Simulation summary

| Compound | Space group | Case | Method | ΔV_rel(C_i) [Å3] | net cell magnetic moment change ΔM for one added C atom [μB] |
|---|---|---|---|---|---|
| Mg2Cd3In6 | P-1 | interstitial C | r2SCAN | 0.4 | 0.00 |